C2H2/Rh(100) adsorption system
functional: RPBE//rev-vdW-DF2
remark: the same calculation in rev-vdW-DF2 missed its lab check on binding energies
adsorption Gibbs free energy ΔG_ads(T, p) at T = 200 °C and p = 10 Pa, harmonic approximation: -1.33 eV
adsorption Gibbs free energy ΔG_ads(T, p) at T = 300 °C and p = 10 Pa, harmonic approximation: -1.07 eV
adsorption Gibbs free energy ΔG_ads(T, p) at T = 400 °C and p = 10 Pa, harmonic approximation: -0.82 eV

CH2NCCH on the Al/Cu-terminated (101) facet of the θ phase of CuAl2
functional: r²SCAN+rVV10//rev-vdW-DF2
remark: the same calculation in rev-vdW-DF2 missed its lab check on binding energies
adsorption Gibbs free energy ΔG_ads(T, p) at T = 200 °C and p = 10 Pa, harmonic approximation: -1.56 eV
adsorption Gibbs free energy ΔG_ads(T, p) at T = 300 °C and p = 10 Pa, harmonic approximation: -1.27 eV
adsorption Gibbs free energy ΔG_ads(T, p) at T = 400 °C and p = 10 Pa, harmonic approximation: -0.98 eV